bare Cu(111), inhibitor layer of N,N-dimethylaniline (bound by PhNMe2 → C8H10N* + ½ H2), 1.48 nm² cell, 0.7 molecules per nm² by r2SCAN+rVV10 (remark: this layer may not form) -> mean d(C-Cu) of the bonds to the surface 2.07 angstrom, mean fragment charge (Bader) for the largest adsorbed piece of a molecule -0.04 e, change in the surface-normal dipole moment per cell compared with the uninhibited surface, positive if its positive end is on the vacuum side 0.71 e Å